DFT results

Task: estimate the r2SCAN+rVV10 result for AuGaTe2 [I-42m].
Answer: energy of formation -0.20 eV/atom

Task: estimate the r2SCAN+U+rVV10 result for hexagonal RbVBr3 [P63/mmc, #194].
Answer: energy of formation -1.56 eV/atom